With PET-MAD-S 1.6 (machine-learned potential), we obtain for the (100) surface plane of PbCs2F2Cl2 (I4/mmm, no. 139) (7.3 Å film) a surface energy per unit area of 0.25 J/m^2.
Calculations on the (010) surface of UAs2 (Pnma) (7.6 Å film) with DFT (r2SCAN) yield a density of states N(E) averaged over approximately EF ± 0.2 eV of 0.610 states/eV per atom, a spin polarisation near the Fermi level of 92.90 % and a maximum local spin moment of 2.227 Bohr magnetons.
With rMS-RPBEl, we obtain for the (100) surface plane of Sn2SbSe4 (Fdd2, no. 43) (6.9 Å film) a computed VBM–CBM gap of 0.00 eV.
With DFT (r2SCAN), we obtain for the (110) surface plane of Zn2Cu4Y3 (C2/m, no. 12) (15.5 Å film) a ⟨dNN⟩ of 2.609 Å, a height difference between the highest and lowest nuclei in the film of 14.04 Å and a closest atom–atom distance of 2.375 Å.
With MACE-MPA-0 (machine-learned potential), we obtain for a neutral N interstitial in HfRu2FeC (P4/mmm) (30-atom cell, from the pure elements) an energy of formation of 0.18 eV.
With DFT (r2SCAN), we obtain for the (101) surface plane of Ga2Ca3O6 (I4/mmm, no. 139) (3.7 Å film) an ionization potential (IP) of 5.83 eV.
Calculations on the (110) surface plane of Sr2V2O7 (distrontium divanadate) (C2/m, no. 12) (11.8 Å film) with hybrid DFT (HSE06) yield a surface energy per unit area of 0.49 J/m^2.
Calculations on CuZrHfSi4 (Cmcm, no. 63) with DFT (r2SCAN) yield a unit-cell parameter a of 3.675 Å, a cell length b of 32.77 Å, a lattice parameter c of 3.662 Å, a crystal density of 6.711 g/cm3, a ⟨dNN⟩ of 2.542 Å and a closest atom–atom distance of 2.377 Å.
With HISS, we obtain for a neutral Se-on-In antisite (site 7 of 8) in a sheet of In8Te2Se3S3 (32-atom cell) a cell spin magnetic moment of 1 Bohr magnetons and a maximum local spin moment of 0.350 Bohr magnetons.
With DFT (r2SCAN), we obtain for AlZn8Mg3 (Cm, no. 8) a density of states N(E) averaged over approximately EF ± 0.4 eV of 0.264 states/eV per atom.
With DFT (PBEsol), we obtain for the (101) surface plane of AlTlPo2 (I4/mcm, no. 140) (5.4 Å film) a conduction band minimum below the vacuum level of 3.56 eV.
Calculations on Cd substituting for Hg in AgCuHgSiSe4 (I-4) (1 in 4) with DFT (PBEsol) yield a ΔE_sub of -0.68 eV.
Calculations on the (110) surface plane of ordered TiIn0.8Al0.2 (P4/mmm, no. 123) (8.3 Å film) with DFT (PBEsol) yield a vacuum work function of 4.13 eV.
With r2SCAN+D3(BJ)-ATM, we obtain for the (100) surface of In3AsSSe2 (Pmn21) (8.2 Å film) a conduction band minimum below the vacuum level of 4.35 eV.
With DSH, we obtain for a neutral sodium-on-silver antisite defect in In2AgNaTe4 (I-4, no. 82) (32-atom cell) a computed largest Eg near the Fermi energy of 1.989 eV and a computed E_gap (HOMO-LUMO) of 1.989 eV.
Calculations on a tungsten-on-zirconium substitution in ZrSi2 (zirconium disilicide) (C2/c, no. 15) (1 in 10) with DFT (r2SCAN) yield a unit-cell parameter a of 3.665 Å, a cell length b of 14.76 Å, a lattice parameter c of 3.648 Å, an average bond length at the dopant site (10 nearest neighbors) of 2.743 Å and a relative change in mean atomic volume of -1.842 %.
Calculations on the (100) surface plane of KNOF2 (Pnma, no. 62) (13.8 Å film) with hybrid DFT (HSE06) yield an ionization potential (IP) of 7.95 eV.
Calculations on AgCuCs2O2 (Fmmm, no. 69) with DFT (r2SCAN) yield a Hill-averaged shear modulus GH of 9.41 GPa, a Young's modulus (Voigt–Reuss–Hill average) of 25.16 GPa, an alloy formation enthalpy from the I4/mmm parent compounds CsAgO and CsCuO of -7.281 meV atom⁻¹, a Hill-averaged Poisson ratio of 0.338, a longitudinal sound speed in the polycrystalline material of 2.762 km/s and a polycrystalline shear wave velocity of 1.367 km/s.
With DFT (PBEsol), we obtain for the neutral oxygen vacancy in CuY3O (Cmcm, no. 63) (30-atom cell, from the pure elements) an energy of formation of 6.26 eV.
Calculations on Ga substituting for Zn in La2FeZnC (P4/mmm) (1 in 6) with hybrid DFT (HSE06) (remark: doubtful: the cells may be in different spin or electronic states, so their differences needn't come from the stated change) yield a density of states N(E) averaged over approximately EF ± 0.4 eV of 0.529 states/eV per atom, a spin polarisation near the Fermi level of 9.83 %, a cell spin magnetic moment of 10.89 Bohr magnetons and a maximum local spin moment of 2.501 Bohr magnetons.
Calculations on a film, in (110) orientation, of CaBa2TeO6 (about 12 Å thick) with DFT (r2SCAN) yield a conduction band minimum below the vacuum level of 2.55 eV.
With mBEEF, we obtain for ordered AlSb0.75P0.25 (Imma, no. 74) a computed VBM–CBM gap of 1.20 eV.
With SevenNet-l3i5 (machine-learned potential), we obtain for the neutral gold vacancy (next to 3 Al, 3 Au and 3 Ga) in Al2GaAu3 (P21/m, no. 11) (24-atom cell, from the pure elements) an energy of formation of 0.95 eV.
Calculations on a film, in (110) orientation, of Zn4Cr (about 13 Å thick ({210} on the underlying cubic axes), with Cd for the outermost Zn) with hybrid DFT (HSE06) yield a vacuum work function of 3.52 eV.